DFT results

WC gives the (11-20) surface plane of α-Ti in #194 (film thickness 10.3 Å) (remark: doubtful) a D(E) averaged from about 0.2 eV below to about 0.2 eV above EF of 1.169 states/eV per atom.
HSE06@PBE predicts that the (010) surface plane of AlGaInP3 in #44 (film thickness 8.0 Å) has a calculated smallest direct gap of 2.344 eV.